Calculated properties

Cu2Al2SbPCl2 [C2] was studied in DFT (PBE), where its calculated band gap Eg equals 1.20 eV.